crystal	space group	system	method	result
ZrSc₂Te₄	Cmmm, no. 65	-	HSE06	calculated bandgap energy 0.00 eV
PtNiHf₆	Pm-3, no. 200	-	HSE06	incompressibility 135 GPa
Cs2Li3AgCl4I2	P1	-	r²SCAN	low-frequency dielectric constant 6.1
Al₄RuY₅	P4/mmm, no. 123	-	PET-MAD-S 1.6 (machine-learned potential)	ΔE_f -0.46 eV atom⁻¹
AlCuMg₂Se₄	I-42m, no. 121	+3% biaxial strain in the (100) plane	PBEsol+D3	strain energy per atom 5.995 meV atom⁻¹; average in-plane stress (tensile positive) 1.298 GPa
MgSiP2O8	C2/m	-	WC	electron effective mass 0.48 m_0
Zn₂STe	R3m, no. 160	-	BEEF-vdW	mean atomic volume 25.2 Å3/atom
Hf₃GeO₈	Pmmm, no. 47	-	r²SCAN	lowest zone-center optical phonon frequency (negative if imaginary) 57.75 1/cm; average high-frequency dielectric constant 4.450; direction-averaged n(0) 2.110
GaIn₃As₄	P-4m2, no. 115	+1.5% biaxial strain in the (110) plane	AM05	lowest zone-center optical phonon frequency (negative if imaginary) 48.80 1/cm
Sr₄SeSBr₄	C2/m, no. 12	-	r2SCAN+D3(BJ)	mean atomic volume 33.3 Å3/atom
MgSi₄	I4/m, no. 87	-	BLYP	mean density of states in a window of roughly ±0.2 eV centred on E_F 0.384 states/eV per atom
GaCo₃Sc₂	R-3m, no. 166	+0.5% uniaxial strain along [1-100]	PBEsol	calculated bandgap energy 0.00 eV